Computed values

PBEsol on HSE06 geometries gives the (Al_{Si} + Hᵢ) complex in zircon-type ZrSiO₄ (charge -1, spin 1/2, about C1 symmetry, nucleus: O with 1 H at 0.98 Å, 1 Al at 1.78 Å and 2 Zr at 2.25 to 2.35 Å, 2.25 Å from the atom with the most spin) (remark: this charge is never the stable one) a ¹⁷O isotropic hyperfine coupling constant of 3.27 MHz, an A_dip(¹⁷O) (A∥ = A_iso + 2A_dip) of -1.05 MHz, a quadrupolar coupling constant χ of oxygen-17 of -5.69 MHz and a site spin magnetisation (Voronoi-cell integration) of 0.020 electrons.
PBEsol ΔSCF on r2SCAN+rVV10 geometries predicts that a W atom (bonded to 4 N, and to Ir of the surface) of intact adsorbed W(NtBu)2(NMe2)2 on bare (111)-oriented iridium surface (adsorbate coverage of 0.63 per nm²) (remark: its lab check passed, but had no case like this; its calibration, in a metal, may not carry over; less sure for a transition metal in a compound) has a binding energy of the W 4f7/2 photoemission line (zero at the Fermi level, calibrated using one measured line) of 32.35 eV.